Bi9I2 in P21/m, r2SCAN structure, axes b < a < c by r2SCAN + Boltzmann transport with a constant relaxation time (remark: this method missed its lab check on Hall coefficients for a constant mean free path; without dispersion, so weakly bound layers or chains may lie too far apart; the mean Hall coefficient's sign depends on the scattering that is assumed; so anisotropic that a polycrystal's value can lie far from the mean) → ordinary weak-field Hall coefficient at 295 K (negative if electron-like) (averaged over directions) -9.37 ×10⁻¹⁰ m³/C
substitutional fluorine impurity (F_O) in an amorphous oxide of Ga and Zn in the atomic ratio 5:1, for E_F at the conduction band minimum and ½F₂ and ½O₂ reservoirs, at the oxygen site formerly bound to gallium at 1.79, 1.88 and 1.91 Å by HSE06 (relaxed in HSE06) (remark: a learned potential made the glass; not checked against measurements; one site in one model) → formation energy (charge +1) 1.03 eV, formation energy (charge -1) -0.37 eV
MoCp(CO)(NO) adsorbed on Mo(110) precovered with 11.4 O per nm², surface cell area 1.75 nm² by rev-vdW-DF2 (remark: the layer rearranges into a higher form than its reference, and a lower one may exist; the layer has a lower arrangement that the search missed) → net Bader charge on the adsorbate -0.93 e, work function change on adsorption -0.77 eV, highest harmonic wavenumber of the adsorbate 3156 cm-1
amorphous Ta2O5 with 4.7 OH per nm², reaction Hf(NMe2)4 → HfC8H24N4(H2)* (in which the surface's O-H bond parts, with what it took from the surface in brackets; Hf(NMe2)4 = tetrakis(dimethylamido)hafnium) at a full inhibitor layer of bis(dimethylamino)dimethylsilane (bound by SiMe2(NMe2)2 + H* → SiC4H12N* + C2H7N; 3.1 per nm²), less one molecule per cell,, 1.27 nm² cell, gas at 10 Pa by transition-state theory on ωB97M-V//r2SCAN+rVV10 (remark: not checked against measurements; a lower path may exist; from a constrained structure, not a true saddle; one patch of a glass that a learned potential made; the slab has a lower form; with estimated vibrations) → log10 of the rate constant of the reaction from the adsorbed state in s⁻¹ (250 °C) 0.0